At the r2SCAN+rVV10 level, Fm-3m CaF2(111) on P63/m LaBr3(10-10) shows a work of separation of 0.135 J/m², a shortest distance across of 2.92 Å and an interface dipole of 0.0968 eV.
According to r2SCAN+rVV10, Fm-3m Cu(100) on I-42d CuGaSe2(103), fit 2 has a shortest distance across of 2.40 Å and an interface dipole of -0.252 eV.
At the r2SCAN+rVV10 level, rhombohedral Ga2O3(01-12) with a HfO2(010) [Pbca] overlayer shows a work of separation of 3.10 J/m², a shortest distance across of 1.82 Å and an interface dipole of 0.913 eV.
At the HSE06+SOC level, the In0.1875Al0.125Ga0.6875As0.625P0.375/Ga0.5625In0.4375As interface, strained to GaAs (001) shows an electron barrier from the first layer into the second of -0.489 eV, a hole barrier from the first layer into the second of -0.371 eV, a calculated first layer's gap of 1.64 eV and a calculated second layer's gap of 0.784 eV.
At the r2SCAN+rVV10 level, cubic BaSnO3(100) with a cubic Ca3SnO(100) overlayer shows a work of separation of 2.65 J/m², a shortest distance across of 2.05 Å and an interface dipole of -1.20 eV.
According to r2SCAN+rVV10, trigonal Ge2As2Te5(0001) with a cubic TiN(100) overlayer has a shortest distance across of 3.07 Å and an interface dipole of -1.40 eV.
At the HSE06+SOC level, the GaAs/Ga0.75Al0.25As interface, strained to GaAs (110) shows an electron barrier from the first layer into the second of 0.177 eV, a hole barrier from the first layer into the second of 0.143 eV, a calculated first layer's gap of 1.30 eV and a calculated second layer's gap of 1.62 eV. In experiments on the interface of GaAs with Al0.25Ga0.75As, the conduction band offset is 0.2 eV (in size, approximate composition) and the valence band offset is 0.1 eV (in size, approximate composition).
At the r2SCAN+rVV10 with HSE06 band edges level, rhombohedral LaAlO3(11-20) on cubic BaF2(110) shows a valence offset (film less substrate) of 3.44 eV and a conduction offset (film less substrate) of -0.155 eV.